Simulation summary

According to r²SCAN, the (110) face of tetragonal ScTi4In5 intermetallic (No. 123) (8.5 Å thin film) has an average nearest-neighbor distance of 2.935 Å, a film thickness (nucleus to nucleus) of 6.910 Å and a minimum nearest-neighbour distance of 2.865 Å.